At the DFT-r2SCAN level, Li2GeSe2Te [Imm2] shows a static ε_r of 8.

According to DFT-PBEsol, Li2TlGaTe4 [I-4] (+1% uniaxial strain along [001]) (remark: doubtful) has a static ε_r of 13.

At the DFT (LDA) level, NaLiCuPS4 [I-4] shows a static ε_r of 9.

At the DFT-r2SCAN level, Na3Ba3P2Sb [P-62m] (remark: doubtful) shows a static ε_r of 20.

At the DFT-r2SCAN level, Mg2Ge2As3P [C2] shows a static ε_r of 12.

According to DFT-PBEsol, LaHfNbO6 [P-31c] (+1% biaxial strain in the (0001) plane) has a static ε_r of 32.

At the SG4 level, beta-RbCuC2 shows a static ε_r of 7.

At the DFT-PBEsol level, scandium indium aluminum nitride (Sc2InAlN4) [R-3m] shows a static ε_r of 37.